PBEsol predicts that rocksalt rubidium fluoride (+2% strain along [001], no Poisson relaxation) has a mean electron mass of 0.47 m_e. PBEsol gives MgIrNiIn (space group F-43m) a volume of 15.1 Å³/atom. r2SCAN gives Ir21B6Sn2 (space group Fm-3m) a density of 18.97 g/cm³, a mean distance to the nearest neighbour of 2.321 Å, a lattice constant a of 11.50 Å and a mean distance from the Ir site to its first shell of neighbours of 2.370 Å. r2SCAN predicts that Li2TaNbO6 (space group Imm2) has a mean electron mass of 0.58 m_e.